DFT results

crystal  symmetry  method  CIE L*  a* coordinate in CIELAB color space  CIELAB b*  chroma in the CIE L*a*b* colour space
AgCuSn2S4  Fmm2  r2SCAN  63  0.00  9  9
Sr2ZnAl4Si3  P-4m2  r2SCAN  79  0.00  -2  2